Simulation summary

Formula, Symmetry, Case, Theory, Remark, Result
Hf3ZrO8, Amm2, "Nb substituting for Hf (site 1 of 2), 1 in 6", DFT (PBEsol), doubtful: it includes the strain energy of another functional's geometry, energy of substitution 3.6 eV
monoclinic CoCuLi4O4, P2/m, "Co_{Cu}× center, supercell size: 40 atoms", DFT (PBE), -, maximum site-projected spin moment 1.106 μ_B
monoclinic GeSi2N4, P21/m, -, HSE06@PBE, -, computed minimum vertical band gap 5.370 eV
rhombohedral NiPd, R-3m, -, r2SCAN meta-GGA, -, DOS within ~0.4 eV of EF 1.070 states/eV per atom; spin polarization near EF -72.62 %; maximum site-projected spin moment 0.917 μ_B
rhombohedral Ga2InAs3, R3, "Zn_{In} center (site 2 of 2), on 1 of 4 sublattice sites", DFT (PBEsol), -, computed E_LUMO − E_HOMO 0.000 eV
cubic ordered Al0.75In0.25Sb, P-43m, -, r2SCAN meta-GGA, -, mean atomic volume 31 Å^3/atom
orthorhombic Nb3TaC2N2, Pmm2, "O_{N} center (next to 6 Nb), 12.5% O substitution", r2SCAN meta-GGA, -, DOS within ~0.4 eV of EF 0.484 states/eV per atom
monoclinic AgNaN2O4, Cm, "C_{N} center (site 2 of 2), 25% C substitution", PBE+D3(BJ), -, M_tot per cell 1 μ_B; maximum site-projected spin moment 0.174 μ_B
monoclinic ordered GeS1.25Se0.75, Cm, -, SevenNet-l3i5 (machine-learned potential), -, modulus of rigidity (Hill average) 20.61 GPa; E_VRH 52.70 GPa; maximum zone-centre phonon frequency ω_max of the modelled cell 304.7 1/cm
monoclinic PtPdGe, Cm, "Pb_{Ge} center (next to 4 Pd and 5 Pt), on 1 of 9 sublattice sites", DFT (PBEsol), -, energy of substitution 2.1 eV
monoclinic ZnCd2STe2, Cm, -, GLLB-SC, -, computed minimum vertical band gap 1.309 eV
rhombohedral YNd, R-3m, -, DFT (PBE), not the ground state, computed band gap 0.0 eV